Calculated properties

Calculations on HfTiMn4 (R3m) with r2SCAN yield a saturation magnetisation μ_0M_s of 0.52 T and a DOS spin polarization at E_F of 39 %.